Calculations on a Zn atom (bonded to 5 O; 3.26 Å from the defect) at an O vacancy (charge 0; the missing O was bonded to 2 In and 1 Zn; nearest metals Zn at 1.3 Å, In at 2.1 Å, In at 2.2 Å, Ga at 2.9 Å and Ga at 3.0 Å) in amorphous In-Ga-Zn oxide (In:Ga:Zn = 2:1:3) with DFT-r2SCAN (remark: such values missed their lab check; a learned potential made the glass) yield a ⁶⁷Zn quadrupole coupling constant (C_Q) of 28.4 MHz and an EFG asymmetry parameter η of 0.52.
Calculations on a Zn atom (bonded to 4 O; 3.56 Å from the defect) at an O vacancy (charge 0; the missing O was bonded to 2 In and 1 Zn; nearest metals Zn at 1.2 Å, In at 1.9 Å, In at 2.1 Å, Zn at 3.2 Å and Zn at 3.4 Å) in a-In-Zn-O (cation ratio In:Zn = 1:3) with HSE06 on r²SCAN geometries (remark: such values missed their lab check; a learned potential made the glass) yield a ⁶⁷Zn quadrupole coupling constant (C_Q) of 13.3 MHz.
Calculations on a Zn atom (neighbours O at 1.99, 2.02 and 2.04 Å; H at 1.58 Å; nearest metal Zn at 2.80 Å; 1.58 Å from the defect) at interstitial H (charge -1; as H on metal; nearest metals Zn at 1.6 Å, Zn at 1.8 Å, Ga at 3.2 Å, Ga at 3.4 Å and Zn at 3.5 Å) in a-Ga-Zn-O (cation ratio Ga:Zn = 1:2) with HSE06 on r²SCAN geometries (remark: such values missed their lab check; a learned potential made the glass; usually not the lowest form at this charge; includes a lasting rearrangement of the glass) yield a ⁶⁷Zn quadrupole coupling constant (C_Q) of 29.9 MHz and an EFG asymmetry parameter η of 0.69.
With DFT-r2SCAN, we obtain for a Zn atom (bonded to 4 O; 2.45 Å from the defect) at interstitial H (charge -1; as a hydroxyl; nearest metals Zn at 2.3 Å, Zn at 2.3 Å, Zn at 2.4 Å, Zn at 2.4 Å and Zn at 2.5 Å) in a-Ga-Zn-O (cation ratio Ga:Zn = 1:5) (remark: such values missed their lab check; a learned potential made the glass; it may ionize in a larger cell; metals trap two of the electrons, and in HSE06 such forms are almost never as stable as charge +1; includes a lasting rearrangement of the glass) a ⁶⁷Zn quadrupole coupling constant (C_Q) of 11.8 MHz and an EFG asymmetry parameter η of 0.53.